First-principles data

monoclinic BaBi2O4 (C2/m), under an applied pressure of 1.5 GPa; MACE-MPA-0+D3(BJ) (machine-learned potential); lowest optical phonon frequency at Γ (imaginary shown as negative): 41.47 cm-1